{"compound": "SiO2(101) (α-cristobalite, 4.9 single silanols/nm²)", "system": "reaction O-H* + Ge2H6 → O-GeH3* + GeH4 (first ligand exchange; GeH3 = germyl), lateral cell size 1.63 nm²", "method": "transition-state theory on RPBE//r2SCAN+rVV10", "remark": "r2SCAN+rVV10 missed its lab check on barriers", "common logarithm of the reaction rate in s⁻¹ per open site under 1 Torr of reactant gas at 100 °C": -27.9, "common logarithm of the reaction rate in s⁻¹ per open site under 1 Torr of reactant gas at 200 °C": -21.8, "common logarithm of the reaction rate in s⁻¹ per open site under 1 Torr of reactant gas at 300 °C": -17.8, "common logarithm of the reaction rate in s⁻¹ per open site under 1 Torr of reactant gas at 400 °C": -15.0}